diffusion of the pair of substitutional S and a vacancy on Al sites along the (101)[010] symmetric tilt grain boundary in θ-CuAl2 by PBEsol (remark: not checked against measurements; a lower structure of the clean boundary exists) → segregation energy referenced to the identical defect in bulk CuAl2 (negative values favor segregation) -0.52 eV
diffusion of the pair of substitutional Cl and a vacancy on Al sites along the coincidence interface of Al-terminated θ-CuAl2(001) with O-terminated α-quartz SiO2(0001), domain-matched at 3:5 surface unit cells, 15° twist, SiO2 carrying strains of 3.5% and -0.4% by PBEsol (remark: the same calculation in r2SCAN missed its lab check; an idealized interface) → segregation energy referenced to the identical defect in bulk CuAl2 (negative values favor segregation) -3.02 eV